V4Mo5 (C2/m) by MACE-MPA-0 (machine-learned potential) → volume 15 Å^3/atom
Mg3La3Cu3As2P4 (Cm, No. 8) by HSE (remark: doubtful) → electron band mass 0.48 mₑ